{"formula": "the aqueous cleavage of the Si-O bond of SiH2(OSiH3)-OSiH3 (a cluster model of hydrogen silsesquioxane) by H3PO4", "case": "3 further explicit waters, etchant at 1 mol/L, associative path", "xc": "ωB97M-V/C-PCM//B3LYP-D4", "remark": "this method missed its lab check; in ωB97M-V/SMD it lies below a neighboring minimum, so is no barrier from that side", "Gibbs energy ΔG of the Si–O bond-breaking transition state TS3 at 25 °C referenced to infinitely separated reactants [kJ/mol]": 49.7}